[r2SCAN] CeScSi-type TbTiGe: product of resistivity and electron mean free path along the least favourable axis = 55.7 ×10⁻¹⁶ Ω m², transport spin polarization = 57 %
[r2SCAN] Ta2Fe (space group P-3m1, No. 164): product of resistivity and electron mean free path along the least favourable axis = 17.3 ×10⁻¹⁶ Ω m²
[r2SCAN] BaPd3In5 (space group Cmcm, No. 63): product of resistivity and electron mean free path along the least favourable axis = 32.0 ×10⁻¹⁶ Ω m²
[r2SCAN] BaMg9Ag3 (space group C2/m, No. 12): product of resistivity and electron mean free path along the least favourable axis = 18.1 ×10⁻¹⁶ Ω m²